We ran LAK on r2SCAN geometries on an H atom (of a hydroxyl; nearest O at 0.975 and 1.94 Å; its O has Ga at 1.88 Å (which has 4 O), In at 2.15 Å (6 O)) at interstitial H (charge +1; as a hydroxyl; nearest metals Ga at 2.4 Å, Ga at 2.6 Å, In at 2.7 Å, Ga at 2.8 Å and Ga at 3.0 Å) in In-Ga-Zn oxide (amorphous, 2:3:1 metal atomic ratio) (remark: such values missed their lab check, which had only other elements; a learned potential made the glass) and found that its quadrupole coupling C_Q of ²H is 0.258 MHz and its field-gradient asymmetry η is 0.08.